First-principles data

formula; symmetry; functional; result
tetragonal ScSrSi; P4/nmm, no. 129; r2SCAN; "first-neighbor distance r(Sc–Si) 2.84 angstrom; first-neighbor distance r(Sr–Si) 3.38 angstrom"
triclinic C15H15O2RuS; P-1, no. 2; r2SCAN+rVV10; "first-neighbor distance r(H–C) 1.08 angstrom; first-neighbor distance r(C–O) 1.16 angstrom; distance between nearest carbon atoms 1.37 angstrom; first-neighbor distance r(C–S) 1.71 angstrom; first-neighbor distance r(Ru–C) 1.85 angstrom"
C13H16ClN5O3PtS; P-1; r2SCAN+rVV10; "first-neighbor distance r(N–H) 1.02 angstrom; first-neighbor distance r(C–H) 1.08 angstrom; first-neighbor distance r(O–N) 1.24 angstrom; first-neighbor distance r(C–N) 1.33 angstrom; distance between nearest carbon atoms 1.35 angstrom; first-neighbor distance r(C–S) 1.71 angstrom"
tetragonal VRa3O5; I4/mcm, no. 140; r2SCAN+U; "first-neighbor distance r(V–O) 1.79 angstrom; first-neighbor distance r(Ra–O) 2.75 angstrom"